DFT results

Ta2AlC (P63/mmc, #194), vacancy-mediated migration of Re, on Al's site, paired with a vacancy of Al by r²SCAN => magnetic moment of Re (at the transition state) 0 μB, relaxation volume (at the transition state) 0.2 Å³, shortest Re-Al distance (at the transition state) 2.55 Å, shortest Re-Ta distance (at the transition state) 2.59 Å